Simulation summary

| Formula | Symmetry | Method | Remark | Formation energy per atom [eV per atom] |
|---|---|---|---|---|
| FePt2 | P-62m | r2SCAN+rVV10 | doubtful: it includes the strain energy of another functional's geometry | -0.3 |
| rhombohedral Li2MgCoF6 | R3, rhombohedral | mBEEF | - | -3.0 |